Calculated properties

Formula	Symmetry	Method	Lightness in the CIE L*a*b* color space	CIELAB a*	CIE 1976 b* coordinate	C* (CIELAB color)
TiTaMnFe	P4mm	r2SCAN	81	0.00	-2	2